DFT results

Compound & Space group & Functional & Formation enthalpy [eV atom⁻¹] \\
\hline
BiNiO₃ & R3c & r2SCAN meta-GGA & -1.13 \\